Computed values

LAK + Landauer transport predicts that C at the Σ13 (510)[001] symmetric tilt grain boundary in bcc Mo (interstitial, 3.95 solute atoms per nm²) (remark: the same calculation in r2SCAN missed its lab check on pure metals' clean boundaries; may not be converged) has a Δγ$_{GB}$ (specific resistance change from the clean GB) of 0.343 fΩ m², an AR of 0.968 fΩ m², an electron reflection coefficient R (mean) of 53.6 % and a specific Landauer conductance (per unit area) of 0.5538 ×10¹⁵ S/m².

r2SCAN + Landauer transport gives the fluorine-containing Σ = 3 (111)[1$\bar{1}$0] symmetrical tilt (coherent twin) boundary in face-centred cubic Cu (substituting for Cu, 3.01 solute atoms per nm²) (remark: this method missed its lab check on pure metals' clean boundaries; the solute hardly binds there; the solute's site lies off the boundary plane; may not be converged) a Δγ$_{GB}$ (specific resistance change from the clean GB) of 0.325 fΩ m², an AR of 0.351 fΩ m², an electron reflection coefficient R (mean) of 28.1 % and a specific Landauer conductance (per unit area) of 0.8018 ×10¹⁵ S/m².